Y₂Zr₂O₇ [C2/m, No. 12], F_O center (4-fold site), substitution level 1/21 by LDA (remark: doubtful: it includes the strain energy of another functional's geometry) -> substitution energy 2.01 eV
Sc₆CuTe₂ [P6̄2m, No. 189], S_Te center, substitution level 1/6 by PBEsol -> substitution energy -0.49 eV